Computed values

RhCuZn₂ intermetallic in #225 was studied in r²SCAN, where its Fermi-level DOS projected onto Rh 4d orbitals (per eV per Rh atom) equals 0.60, its Fermi-level DOS projected onto Cu 3d orbitals (per eV per Cu atom) equals 0.12 and its Fermi-level DOS projected onto Zn 3d orbitals (per eV per Zn atom) equals 0.011.